formula, symmetry, case, functional, remark, result
Al7BN8, Cm, "C-for-Al substitution, atomically ordered alloy, substitution at the 4b Wyckoff site, 4 neighbouring N atoms, average site–N distance 1.90 Å", DD-RSH-CAM, -, "distance between C and its nearest neighbor N in the -3 charge state 1.28 Å; C off-site displacement, q = -3 1.95 Å"
reaction Ru(CH2CHCH2)2(cod)* → Ru(CH2CHCH2)(CH2CCH2)(cod)* + H* on Ru(0001) precovered with 7.5 O per nm², -, "1.59 nm² cell, cod: 1,5-cyclooctadiene", rev-vdW-DF2, this method missed its lab check on clean surfaces' barriers; any barrier to entering the layer is left out, saddle-point energy with respect to the gaseous reactant -0.53 eV
4H-SiC, P63mc, "N–Be defect pair (N_C–Be_Si), 4H polytype, charge -1, on the Si site with 4 C at 1.89 to 1.90 Å and the C site with 4 Si at 1.88 to 1.90 Å, atom: Si with 1 N at 1.82 Å and 3 C at 1.88 to 1.89 Å, 1.8 Å from the defect", HSE06 ΔSCF on r²SCAN geometries, such values missed their lab check; the frozen core may make Si's shifts 10 to 20% too large, Si 2p core-level shift relative to the same site in the perfect crystal 0.21 eV; Si 2p XPS chemical shift vs. the mean of all silicon sites in the defect-free crystal 0.19 eV
monoclinic ZrO2, P21/c, "Os on Zr's site, charge 0, spin 1, about C1 symmetry, nucleus: Os with 6 O at 1.92 to 2.15 Å, part of the defect and with the most spin", PBEsol on HSE06 geometries, -, site spin magnetisation (Voronoi-cell integration) 1.386 electrons